Simulation summary

* Hg2Se3Te3Zn4 [P3m1, #156], +6.75% shear strain between [11-20] and [0001]: GGA-PBEsol nearest-neighbor distance averaged over all atoms 2.535 Å, distance from zinc to the closest atom in its first coordination shell 2.435 Å, distance from zinc to the furthest atom in its first coordination sphere 2.637 Å
* cesium thorium fluoride (Cs2ThF6) [P-62m, #189]: r²SCAN electron band mass 1.23 m0